Simulation summary

| Formula | Symmetry | Functional | Total magnetic moment per atom [μB/atom] |
|---|---|---|---|
| Bi2CoFeO6 | Cm, no. 8 | r2SCAN+U | 0.00 |
| BaH6Pt | R-3m, no. 166 | PBE | 0.00 |
| Fe6PSi2 | P-62m, no. 189 | PBE | 1.25 |
| CsAgF3 | I4/mcm | r2SCAN+rVV10 | 0.00 |